Simulation summary

## Pb$_3$CdSTe$_3$ in R3m
DFT (LDA) results
bulk modulus: 55 GPa

## Cs2GeF4Br2 in I4/mmm
DFT-PBEsol results
bulk modulus: 13 GPa

## In$_4$NSb$_2$As in Pmm2
DFT-PBEsol results
bulk modulus: 55 GPa

## YSc$_3$Al$_4$Si$_4$ in Cm
DFT-PBEsol results
bulk modulus: 100 GPa

## Ca2Li2SeTeF2 in P4mm
HISS results
bulk modulus: 50 GPa

## Ag$_2$SrSnCl$_6$ in R3
DFT-HSE06 results
bulk modulus: 22 GPa

## Zr$_2$TiZn in P4/mmm
PET-MAD-S 1.6 (machine-learned potential) results
remark: doubtful: it relaxed to a cell whose proportions differ from the given one's by over 8%
bulk modulus: 93 GPa

## YCu$_3$P in P4mm
DFT-PBEsol results
bulk modulus: 129 GPa

## Mg$_2$CuInSe$_4$ in Cm
MACE-MPA-0 (machine-learned potential) results
bulk modulus: 46 GPa

## Sr$_4$Au$_4$InAg$_3$ in P1
DFT-PBEsol results
bulk modulus: 59 GPa

## LaTiC in Pmmn
PET-OMat-S (machine-learned potential) results
bulk modulus: 51 GPa

## LaSnSbO6 in P312
PET-MAD-S 1.6 (machine-learned potential) results
bulk modulus: 133 GPa

## AlGa$_5$Te$_6$ in Cm
rVV10 results
bulk modulus: 26 GPa

## ThOHF in R$\bar{3}$m
rVV10 results
bulk modulus: 65 GPa

## La2AgAuIn2Ga4 in C2
SevenNet-0 (machine-learned potential) results
bulk modulus: 70 GPa

## LaYAgZn in F$\bar{4}$3m
PBEsol+SOC results
bulk modulus: 62 GPa